Simulation summary

Compound	Space group	Case	Functional	Remark	Relative energy vs. the P3m1 ordering with 20% heteroatomic pairs [meV atom⁻¹]
trigonal CdMg2S4Zn	#156	40% unlike-species pairs, P3m1 ordering	BLYP	doubtful: it includes the strain energy of another functional's geometry	-0.655